formula & symmetry & method & result \\
\hline
YZrF7 & P21/m & r²SCAN & volumetric mass density 3.71 g/cm^3; decomposition energy ΔE_d (compound minus competing phases) 19 meV per atom; cohesive energy 6.00 eV/atom \\
PdH & P6₃/mmc & r²SCAN & volumetric mass density 10.30 g/cm^3; decomposition energy ΔE_d (compound minus competing phases) 72 meV per atom; N(E_F) 0.25 per eV per atom \\